Simulation summary

Calculations on ScRuP [P-62m] (+2% biaxial strain in the (0001) plane) with GGA-PBE yield a perpendicular strain ε⊥ along the (0001) normal of -1.389 %. Calculations on Co2Pd [P-3m1] (-1% biaxial strain in the (0001) plane) with GGA-PBE yield a calculated Eg of 0.00 eV. With WC, we obtain for RbAgI2 [P-3m1] (at 1 GPa) (remark: without LO-TO splitting) a highest optical phonon frequency at Γ of 108 1/cm. With GGA-PBEsol, we obtain for KLaSnNbO6 [F-43m] (at 2.5 GPa) an electronic DOS in a window of about ±0.2 eV centered on the Fermi energy of 0.639 states/eV per atom. Calculations on YIn2Al2N5 [Cm] (+2% uniaxial strain along [010]) with CHGNet 0.3.0+D3(BJ) (machine-learned potential) yield an atomic volume of 13.9 Å3/atom. With LAK, we obtain for TlGaBi2 [P4/mmm] an atomic volume of 33.3 Å3/atom. Calculations on Al4PSb3 [Pmm2] with PET-MAD-S 1.6 (machine-learned potential) yield an atomic volume of 27.0 Å3/atom. Calculations on MgCd4ZnS6 [P3m1] (+1.2% biaxial strain in the (10-10) plane) with GLLB-SC yield a hole conductivity effective mass (directional harmonic mean) of 0.582 m_0. Calculations on Hf4Se5Te3 [Cm] (Cm order with 54% unlike pairs) with RPBE (remark: doubtful: it includes the strain energy of another functional's geometry) yield a ΔE relative to the Cm ordered structure (33% unlike pairs) of -2.075 meV per atom. With GGA-PBEsol, we obtain for a sheet of V2Te3S a ⟨dNN⟩ of 2.491 Å, a vertical height h between the lowest and highest atoms of 3.664 Å, a lattice parameter along the a axis of 3.396 Å, a lattice parameter b of 5.915 Å and an average V-site bond length (6 nearest neighbors) of 2.591 Å. With PBE+D3(BJ), we obtain for ordered W0.5Mo0.5S2 [Pmn2_1] an electronic DOS in a window of about ±0.4 eV centered on the Fermi energy of 0.309 states/eV per atom. With PBE0@PBE, we obtain for Cd2SeTe [R3m] a calculated Eg of 1.61 eV. With rev-vdW-DF2, we obtain for SnSi6C5Ge2 [R3m] a formation energy of 0.24 eV per atom. With PW91, we obtain for ordered In0.4Al0.6Sb [R3m] a hole conductivity effective mass (directional harmonic mean) of 0.071 m_0. Calculations on Zr3Ti4N7 [C2/m] (+0.8% uniaxial strain along [001]) with PET-OMAD-S (machine-learned potential) yield a total energy per atom referenced to zero strain of 0.757 meV per atom and a uniaxial stress σ (positive in tension) of 2.901 GPa. Calculations on Li2SnMoO6 [R-3] with SevenNet-0 (machine-learned potential) yield a single-crystal elastic constant C44 of 68.64 GPa.